Computed values

1. HF-induced Si–Si bond scission in the silicon model cluster Si(OH)3–SiH2OH in the aqueous phase, microsolvated by 3 extra waters, 1 mol/L etchant, associative route: ωB97M-V/C-PCM//B3LYP-D4 (remark: this method missed its lab check; the change with temperature is unreliable) log10 of the Eyring rate per bond in s⁻¹ (80 °C, 1 mol/L of etchant) -1.4
2. Ge-Si bond oxidation in SiGe (modeled as a Ge(SiH3)(OH)2-SiH3 cluster) by peracetic acid (PAA) in aqueous solution, stepwise oxidation mechanism, 3 additional explicit waters, etchant concentration 1 mol/L: ωB97M-V/C-PCM//B3LYP-D4 (remark: this method missed its lab check; the change with temperature is unreliable; ωB97M-V's barriers for Ge and SiGe are far above those from measured etch rates) log10 of the Eyring rate per bond in s⁻¹ (80 °C, 1 mol/L of etchant) -0.6
3. aqueous cleavage of the Si-O bond of Si(CH(CH3)2)(OH)2-OSiH3 (a cluster model of a low-k film or a silane's monolayer) by HF with H3O⁺, microsolvated by 3 additional H2O, c(preassociated etchant) = 1 mol/L, associative path: ωB97M-V/C-PCM//B3LYP-D4 (remark: this method missed its lab check; the change with temperature is unreliable) log10 of the Eyring rate per bond in s⁻¹ (80 °C, 1 mol/L of preassociated etchant) 1.1
4. Ti–N bond scission in Ti(OH)3-NH2 (oxidized Ti nitride surface cluster) by aqueous H2O2 with retention of the O–O bond, plus 3 explicit H2O, etchant conc. 1 M, route beginning with attachment of the incoming group to the metal: PBE0-D3(BJ)/SMD//B3LYP-D4 (remark: this method missed its lab check; the change with temperature is unreliable; the metal has fewer neighbors than in many solids, so may react far more easily than its film; the metal may hold too few waters; ωB97M-V's barriers on metals are below measured ones) log10 of the Eyring rate per bond in s⁻¹ (80 °C, 1 mol/L of etchant) 5.8
5. aqueous cleavage of the Si-O bond of Si(OSiH3)2(SiH3)-OSiH3 (a cluster model of silicon's native oxide) by HF with H3O⁺, microsolvated by 3 additional H2O, c(preassociated etchant) = 1 mol/L, associative path: ωB97M-V/C-PCM//B3LYP-D4 (remark: this method missed its lab check; the change with temperature is unreliable) log10 of the Eyring rate per bond in s⁻¹ (80 °C, 1 mol/L of preassociated etchant) 0.4
6. hydrolysis of the Ge–Si bond in the SiGe cluster model GeH(OH)2-SiH3 by H2O in aqueous solution, pure water, 3 explicit water molecules added, direct reaction, no adduct formed: ωB97M-V/C-PCM//B3LYP-D4 (remark: this method missed its lab check; the change with temperature is unreliable; ωB97M-V's barriers for Ge and SiGe are far above those from measured etch rates) log10 of the Eyring rate per bond in s⁻¹ (80 °C, in pure water) -14.1, log10 of the Eyring rate per bond in s⁻¹ (160 °C, in pure water) -10.7
7. aqueous cleavage of the Si-N bond of Si(NHSiH3)3-NH2 (a cluster model of silicon nitride) by HO2⁻ (keeping its O-O bond), microsolvated by 3 extra waters, 1 mol/L etchant, associative route: ωB97M-V/C-PCM//B3LYP-D4 (remark: this method missed its lab check; the change with temperature is unreliable; ωB97M-V's Si-N barriers are far below those from measured etch rates) log10 of the Eyring rate per bond in s⁻¹ (80 °C, 1 mol/L of etchant) 2.6
8. reaction Si(OH)F2-OSiH3 + HF + CH3COOH (aq, Si-O cleavage, SiO2 cluster model), microsolvated by 3 additional H2O, c(preassociated etchant) = 1 mol/L, associative path: LC-ωPBE-D3(BJ)/SMD//B3LYP-D4 (remark: this method missed its lab check; the change with temperature is unreliable) log10 of the Eyring rate per bond in s⁻¹ (80 °C, 1 mol/L of preassociated etchant) 5.5
9. In-P bond breaking by HF(aq) in InP modeled as an In(OH)2(H2O)-PH2 cluster, plus 3 explicit H2O, etchant conc. 1 M, route beginning with attachment of the incoming group to the metal: PBE0-D3(BJ)/SMD//B3LYP-D4 (remark: this method missed its lab check; the change with temperature is unreliable; the metal has fewer neighbors than in many solids, so may react far more easily than its film; the metal may hold too few waters; ωB97M-V's barriers on metals are below measured ones) log10 of the Eyring rate per bond in s⁻¹ (80 °C, 1 mol/L of etchant) 1.0
10. hydrolysis of the Ge–Si bond in the SiGe cluster model GeH(GeH3)2-SiH3 by H2O in aqueous solution, pure water, 3 explicit water molecules added, direct reaction, no adduct formed: PBE0-D3(BJ)/SMD//B3LYP-D4 (remark: this method missed its lab check; the change with temperature is unreliable; ωB97M-V's barriers for Ge and SiGe are far above those from measured etch rates) log10 of the Eyring rate per bond in s⁻¹ (80 °C, in pure water) -18.4, log10 of the Eyring rate per bond in s⁻¹ (160 °C, in pure water) -13.9
11. the aqueous cleavage of the Si-N bond of SiCl(OH)2-NHSiH3 (a cluster model of nitride with leftover Cl) by HF, 3 further explicit waters, etchant at 1 mol/L, associative path: DLPNO-CCSD(T)/CBS//B3LYP-D4 plus ωB97M-V/SMD solvation (remark: this method missed its lab check; the change with temperature is unreliable; ωB97M-V's Si-N barriers are far below those from measured etch rates) log10 of the Eyring rate per bond in s⁻¹ (80 °C, 1 mol/L of etchant) 3.4
12. aqueous oxidation of the Si-Si bond of SiH3-SiH3 (a cluster model of silicon) by H2O2 with F⁻, stepwise oxidation mechanism, with 3 additional explicit waters, etchant as a preformed complex at 1 M: PBE0-D3(BJ)/SMD//B3LYP-D4 (remark: this method missed its lab check; the change with temperature is unreliable) log10 of the Eyring rate per bond in s⁻¹ (80 °C, 1 mol/L of preassociated etchant) -1.8
13. strained SiO2 etching by HF2⁻(aq) (ring cluster Si(OH)2O(SiH2O), Si-O bond broken at Si(OH)2-O), microsolvated by 3 extra waters, 1 mol/L etchant, associative route: r2SCAN-D4/SMD//B3LYP-D4 (remark: this method missed its lab check; the change with temperature is unreliable) log10 of the Eyring rate per bond in s⁻¹ (80 °C, 1 mol/L of etchant) 9.6
14. aqueous cleavage of the Si-O bond of SiF3-OSiH3 (a cluster model of SiO2) by water (helped by NH4⁺), microsolvated by 3 extra waters, 1 mol/L etchant, associative route: r2SCAN-D4/SMD//B3LYP-D4 (remark: this method missed its lab check; the change with temperature is unreliable) log10 of the Eyring rate per bond in s⁻¹ (80 °C, 1 mol/L of etchant) 5.8
15. wet-chemical oxidation of the Si-C bond in a SiOCH low-k dielectric (Si(OH)3-CH3 cluster) by aqueous H2O2, stepwise oxidation mechanism, 3 additional explicit waters, etchant concentration 1 mol/L: r2SCAN-D4/SMD//B3LYP-D4 (remark: this method missed its lab check; the change with temperature is unreliable) log10 of the Eyring rate per bond in s⁻¹ (80 °C, 1 mol/L of etchant) -6.3
16. Ge(GeH3)3-GeH3 + CH3COOOH reaction (aqueous Ge-Ge oxidation, cluster model of Ge), +3 explicit H2O, 1 M etchant, 1-step oxidation: PBE0-D3(BJ)/SMD//B3LYP-D4 (remark: this method missed its lab check; the change with temperature is unreliable; B3LYP-D4 and ωB97M-V disagree, so the saddle may be misplaced; ωB97M-V's barriers for Ge and SiGe are far above those from measured etch rates) log10 of the Eyring rate per bond in s⁻¹ (80 °C, 1 mol/L of etchant) -7.7